Calculated properties

trigonal Ge2Ru3V [P-3m1] by DFT-r2SCAN → formation energy per atom -0.33 eV atom⁻¹
ZrTa2O7 [P21/c] by DFT-r2SCAN → formation energy per atom -3.27 eV atom⁻¹
Nb3Mn3ZnSi2 [P-62c] by DFT-r2SCAN → formation energy per atom -0.41 eV atom⁻¹
hexagonal InTe2 [P6_3/mmc] by r2SCAN+rVV10 → formation energy per atom -0.15 eV atom⁻¹
cubic CoFeGe2 [Pm-3m] by DFT-r2SCAN → formation energy per atom 0.19 eV atom⁻¹
monoclinic N2O7V [P2_1/c] by r2SCAN+U+rVV10 → formation energy per atom -0.95 eV atom⁻¹
hexagonal FeGe2Mn [P6/mmm] by DFT-r2SCAN → formation energy per atom -0.04 eV atom⁻¹
tetragonal Fe3Ga14La2 [I4mm] by DFT-r2SCAN → formation energy per atom -0.34 eV atom⁻¹
TaB [Cmcm], no spin by DFT-r2SCAN → formation energy per atom -0.88 eV atom⁻¹
tetragonal BiMoO4 [I-4m2] by r2SCAN+rVV10 → formation energy per atom -1.68 eV atom⁻¹
orthorhombic GaSe2Zn [Cmc2_1], spin-unpolarized by r2SCAN+rVV10 → formation energy per atom -0.72 eV atom⁻¹
rhombohedral calcium metaplumbate (CaPbO3) [R3c] by r2SCAN+rVV10 → formation energy per atom -2.00 eV atom⁻¹